Compound  Space group  Case  Theory  Remark  Result
amorphous multicomponent oxide with In, Ga and Zn cations in a mole ratio of 1:2:1  -  O atom (bonded to 1 Ga and 2 Zn at 1.84 to 1.97 Å), defect-free, quenched sample 2  HSE06 on r2SCAN geometries  such values missed their lab check; a learned potential made the glass  NQCC C_Q for ¹⁷O 5.28 MHz
gas-phase reaction Rh(MeCp)(chd) → Rh(cyclo[CH2CHCHCHCHCH]) + MeCpH  -  MeCpH: 1-methylcyclopentadiene, chd: 1,3-cyclohexadiene  PBE0-D3(BJ)  -  magnitude of the imaginary vibrational wavenumber at the saddle point 1507 cm^-1; transition-state C–H bond length for the bond being broken 1.376 Å; transition-state Rh–C bond length for the bond being broken 2.825 Å; r(C···H) of the newly forming bond in the transition structure 1.40 Å
Cl⁻ + SiHBr2⁺ ion-pair channel of gas-phase SiHClBr2 under electron impact  -  -  CCSD(T)//ωB97X-D3(BJ)  not checked against measurements  thermochemical threshold E_th(0 K) 8.70 eV
reaction RuCp2(g) + CH3CH2OH(g) → Ru(s) + 2 CpH(g) + CH3CHO(g)  -  -  rev-vdW-DF2  this method missed its lab check, putting depositions too far uphill  electronic energy change of the reaction, ΔE 0.91 eV; ΔG_rxn (200 °C, each gas at 1 bar) -0.18 eV; ΔG_rxn (300 °C, each gas at 1 bar) -0.38 eV; ΔG_rxn (400 °C, each gas at 1 bar) -0.57 eV
alpha-quartz silicon(IV) oxide  -  C_O–Ge_Si, charge 0, spin 1, about C1 symmetry, nucleus: O with 1 Si at 1.61 Å and 1 Ge at 1.74 Å, 2.96 Å from the atom with the most spin  PBEsol on HSE06 geometries  -  ¹⁷O isotropic hyperfine coupling constant -7.58 MHz; ¹⁷O anisotropic HFCC A_aniso (A∥ = A_iso + 2A_aniso) -3.07 MHz; oxygen-17 quadrupole coupling constant (QCC) -6.17 MHz; Voronoi spin population of the atom 0.040 electrons
otherwise H-saturated 4H-SiC(11-20)  -  reaction SiH3Cl(g) → SiH3* + Cl* (dissociative adsorption; SiH3 goes to the C atom and Cl to the Si atom) at two bonded surface atoms (bare Si and bare C), 1.07 nm² cell  r2SCAN+rVV10  not checked against measurements  adsorption energy before reaction (negative if bound) -0.59 eV; reaction energy from separated reactants to product -2.66 eV
freestanding (001)-oriented HfO2 thin film 6 cation layers thick, cut from the ferroelectric orthorhombic Pca2_1 phase  -  polar axis c, with 2 HCl taken up on each face per 26 Å² cell, faces named by its polarization as cut  r2SCAN+rVV10  not checked against measurements; the film left that phase as it relaxed, and what it became depends on the search  interlayer separation Δz between cation planes 1 and 2 (plane 1 at the positive polar surface) 2.298 Å; interlayer separation Δz between cation planes 2 and 3 (plane 1 at the positive polar surface) 2.818 Å; interlayer separation Δz between cation planes 3 and 4 (plane 1 at the positive polar surface) 2.294 Å; interlayer separation Δz between cation planes 4 and 5 (plane 1 at the positive polar surface) 2.818 Å; interlayer separation Δz between cation planes 5 and 6 (plane 1 at the positive polar surface) 2.298 Å
vacancy-compensated Cd-doped Pca2₁ Hf0.5Zr0.5O2, Cd on 3.12% of cation sites and vacancies on 1.56% of O sites  -  stress-free, one quasi-random Zr16Hf15CdO63 cell, uniform polarization reversal through the tetragonal structure  DFT (r2SCAN)  the same calculation in r2SCAN+rVV10 missed its lab check; real films switch at far lower fields  intrinsic switching field from the maximum slope of the energy path, forward 11.2 MV/cm; intrinsic coercive field from max. dE/dP along the path, backward switching 9.8 MV/cm
gamma-InSe  R3m  interstitial P  DD-RSH-CAM  a lower state may be missing; this method missed its lab check  highest stable charge state 1 e; lowest stable charge state -1 e
reaction IrH(PF3)4(g) + Al(CH3)3(g) → IrAl(s) + 4 PF3(g) + C2H6(g) + CH4(g)  -  -  CCSD(T) with measured sublimation enthalpies and rev-vdW-DF2's formation energy of the solid  -  ΔH(298 K) of reaction -0.35 eV
a free-standing (011) film of 8 cation layers cut from polar orthorhombic (Pca21) ZrO2  -  polar axis c, with 1 NH3 taken up on each face per 38 Å² cell  r2SCAN+rVV10  not checked against measurements; it may have no barrier to the lower form; only metastable  average bond length of NH2 coordinated to 1 cation on the positively polarized surface 2.11 Å; mean Bader charge on NH2 bonded to 1 cation at the positive polar face -0.62 e; average bond length of 3-fold coordinated O at the positive polar surface 2.12 Å; average Bader charge on O atoms bonded to 3 cations at the positively polarized surface -1.31 e; average bond length of OH coordinated to 2 cations on the positively polarized surface 2.20 Å; average net Bader charge of 2-fold cation-coordinated OH at the positive polar surface -0.74 e
A-type lanthanum sesquioxide  -  point defect H_i, charge 0, spin 1/2, about D3d symmetry, nucleus: La with 7 O at 2.35 to 2.75 Å, 4.81 Å from the atom with the most spin, mean of 6 alike  hybrid DFT (HSE06)  this charge is never the stable one; the isotropic part lacks core polarization  isotropic hyperfine constant a_iso of ¹³⁹La 21.2 MHz; lanthanum-139 axial hyperfine parameter b (with A∥ = a + 2b) 3.34 MHz
organosilicate glass (SiCOH) with CH2 as a quarter of its bridges (modelled as Si32C16O48H32)  -  reaction Si-O + HBr → Si-Br + H-O of one molecule with one Si-O bond, at the bond with the lowest transition state found  rev-vdW-DF2 on r2SCAN+rVV10 geometries  barely checked against measurements; the glass is a bond-switching model; probably about 0.2 eV too low, to judge by coupled cluster on molecules; the attacked bond doesn't fully break  barrier height from the molecule's lowest-energy configuration adjacent to the bond 1.00 eV
melt-quenched amorphous InGaZnO4 (quench rate 270 K/ps)  -  O atom (neighbours In at 2.05 Å (which has 5 O), In at 2.08 Å (6 O), In at 2.12 Å (6 O); 3.73 Å from the defect) at an O vacancy (charge 0; the missing O was bonded to 2 In and 1 Ga; nearest metals Ga at 1.1 Å, In at 2.0 Å, In at 3.0 Å, Zn at 3.2 Å and In at 3.6 Å)  DFT (r2SCAN)  such values missed their lab check; a learned potential made the glass; includes a lasting rearrangement of the glass  NQCC C_Q for ¹⁷O 3.94 MHz; EFG asymmetry parameter η 0.42
gas-phase dissociation AlH3(SMe2) → AlH3 + Me2S  -  -  CCSD(T)//ωB97X-D3(BJ)  not checked against measurements  energy required to break the bond at T = 0 K 0.88 eV
titanium copper phosphide TiCu2P  I41/amd, No. 141  r2SCAN structure  LAK + Boltzmann transport with a constant relaxation time  the same calculation in r2SCAN missed its lab check on Hall coefficients for a constant mean free path; the mean Hall coefficient's sign depends on the scattering that is assumed  normal Hall coefficient at 295 K (low field along a, negative for n-type conduction) 1.12 ×10⁻¹⁰ m³/C; low-field ordinary Hall coeff. (295 K, B ∥ c, n-type negative) -0.468 ×10⁻¹⁰ m³/C; direction-averaged ordinary low-field Hall coefficient R_H at 295 K (negative for electrons) 0.592 ×10⁻¹⁰ m³/C